When tetragonal MnNi2Sb (P42/mmc, No. 131) is calculated with PBEsol (remark: not the ground state; doubtful: it includes the strain energy of another functional's geometry), the energy relative to the Fm-3m ordering is 145.7 meV per atom.
We ran optB88-vdW on tetragonal AgBr6Cs2Sb (P4/mmm, No. 123) (P4/mmm-type order, 33% pairs of dissimilar atoms) (remark: doubtful: it includes the strain energy of another functional's geometry) and found that its energy relative to the Fm-3m ordering is 51.09 meV per atom.
When tetragonal AgBr6Cs2Y (P4/mmm, No. 123) (P4/mmm-type order, 33% pairs of dissimilar atoms) is calculated with vdW-DF (remark: doubtful: it includes the strain energy of another functional's geometry), the energy relative to the Fm-3m ordering is 47.89 meV per atom.
We ran LAK on tetragonal BaO6SrTi2 (P4/mmm, No. 123) (P4/mmm-type order, 33% pairs of dissimilar atoms) (remark: doubtful: it includes the strain energy of another functional's geometry) and found that its energy relative to the Fm-3m ordering is -8.293 meV per atom.
We ran optB88-vdW on tetragonal AgCl6Cs2Y (P4/mmm, No. 123) (P4/mmm-type order, 33% pairs of dissimilar atoms) (remark: doubtful: it includes the strain energy of another functional's geometry) and found that its energy relative to the Fm-3m ordering is 60.90 meV per atom.
We ran revPBE on Sr2ZrTiO6 (P4/mmm) (P4/mmm order with 67% unlike pairs) (remark: doubtful: it includes the strain energy of another functional's geometry) and found that its energy relative to the Fm-3m ordering is 12.48 meV per atom.
We ran PBEsol+D3(BJ) on LiAg2Al (P4/mmm) (P4/mmm order with 67% unlike pairs) (remark: doubtful: it includes the strain energy of another functional's geometry) and found that its energy relative to the Fm-3m ordering is 15.31 meV per atom.
When tetragonal AgCl6Cs2Sc (P4/mmm, No. 123) (P4/mmm-type order, 33% pairs of dissimilar atoms) is calculated with HSE06 (remark: doubtful: it includes the strain energy of another functional's geometry), the energy relative to the Fm-3m ordering is 73.11 meV per atom.
We ran PBEsol on Ba2ScNbO6 (P4/mmm) (P4/mmm order with 33% unlike pairs) and found that its energy relative to the Fm-3m ordering is 54.53 meV per atom.
We ran WC on tetragonal Ba2NbO6Y (P4/mmm, No. 123) (P4/mmm-type order, 33% pairs of dissimilar atoms) (remark: doubtful: it includes the strain energy of another functional's geometry) and found that its energy relative to the Fm-3m ordering is 127.5 meV per atom.
We ran PBE on tetragonal Ba2O6PbZr (P4/mmm, No. 123) (P4/mmm-type order, 33% pairs of dissimilar atoms) and found that its energy relative to the Fm-3m ordering is 15.23 meV per atom.
We ran r2SCAN+rVV10 on WMoO6 (P4/mmm) (P4/mmm order with 67% unlike pairs) (remark: doubtful: it includes the strain energy of another functional's geometry) and found that its energy relative to the Fm-3m ordering is -0.436 meV per atom.
When tetragonal O6Pb2SbSc (P4/mmm, No. 123) (P4/mmm-type order, 67% pairs of dissimilar atoms) is calculated with SevenNet-l3i5 (machine-learned potential), the energy relative to the Fm-3m ordering is 36.90 meV per atom.
We ran r2SCAN on Ba2SnPbO6 (P4/mmm) (P4/mmm order with 67% unlike pairs) and found that its energy relative to the Fm-3m ordering is 3.710 meV per atom.
We ran r2SCAN+D4+SOC on tetragonal MgO6Sr2Te (P4/mmm, No. 123) (P4/mmm-type order, 67% pairs of dissimilar atoms) and found that its energy relative to the Fm-3m ordering is 140.8 meV per atom.